At the HSE06 (partly with r2SCAN force constants) + T-matrix and Boltzmann transport level, Ca on Hf's site in monoclinic HfO2 [P21/c] (charge -2, no free-carrier scattering, 1e20 defects/cm³) (remark: the same calculation in r2SCAN missed its lab check on dopants that give free carriers; the defect's scattering is probably a little low; the host's anharmonic force constants fit less well than usual) shows a mean phonon-defect scattering rate from the force-constant change alone (1.5 THz) of 1.7 ns⁻¹, a mean phonon-defect scattering rate from the force-constant change alone (2 THz) of 6.0 ns⁻¹, a mean phonon-defect scattering rate from the force-constant change alone (3 THz) of 30 ns⁻¹, a mean phonon-defect scattering rate from the force-constant change alone (4 THz) of 47 ns⁻¹, a mean phonon-defect scattering rate from the force-constant change alone (6 THz) of 77 ns⁻¹ and a mean phonon-defect scattering rate from the force-constant change alone (8 THz) of 82 ns⁻¹.